DFT results

According to r²SCAN, a Zn atom (bonded to 4 O; 3.45 Å from the defect) at an O vacancy (charge 0; the missing O was bonded to 2 In and 2 Zn; nearest metals In at 1.7 Å, Zn at 1.8 Å, In at 2.4 Å, Ga at 3.0 Å and Zn at 3.5 Å) in amorphous-phase InGaZnO$_4$ (remark: such values missed their lab check; a learned potential made the glass; includes a lasting rearrangement of the glass) has a C_Q (e²qQ/h) of ⁶⁷Zn of 36.0 MHz and an EFG asymmetry parameter η of 0.60.